CN (space group Pnnm) / PBEsol+D3 / computed band-gap energy 3.81 eV
InBa3O (space group Pm-3m, No. 221), ε_biax = +1% in the (001) plane / rSCAN / density of states within about 0.2 eV of the Fermi energy 0.944 states/eV per atom
AgScSrTe3 (space group Cmcm, No. 63) / PBEsol (remark: without LO-TO splitting) / highest phonon wavenumber at q = 0 (without LO–TO splitting) 211 cm^-1
Na2AsPS4 (space group P1, No. 1), uniaxial ε_[001] = +2%, ε⊥ = 0 / r2SCAN0 / computed lowest direct band-gap energy E_dir 3.221 eV
RhPdZnGe (space group P4mm) / r2SCAN+D3(BJ)-ATM / enthalpy of formation -0.42 eV/atom
Ag2Cu3Ni (space group P-3m1, No. 164), +2% [0001] uniaxial strain / HSE06 / atomic volume 13.9 Å^3/atom
AgPt5 (space group P4/mmm, No. 123) / HSE12 / wavenumber of the lowest-lying optical phonon at the Brillouin zone centre (negative if imaginary) 38.77 cm^-1
MgZr4Cu (space group P4/mmm) / HISS / density of states within about 0.4 eV of the Fermi energy 0.475 states/eV per atom
BaCuAl6 (space group P4/mmm) / r²SCAN / ρ(300 K) 17.6 μΩ-cm
Pd2Co3La (space group Cmmm, No. 65) / HSE06 (remark: doubtful: the cells may be in different spin or electronic states, so their differences needn't come from the stated change) / density of states within about 0.2 eV of the Fermi energy 0.314 states/eV per atom / electron spin polarization in an energy window around EF -15.54 % / largest atomic spin magnetic moment 2.178 μ_B
zinc-blende GaSb (space group F-43m, No. 216) / LDA / atomic volume 27.8 Å^3/atom
In2Ir2B (space group Immm, No. 71), at 3 GPa / HSE12 / atomic volume 15.4 Å^3/atom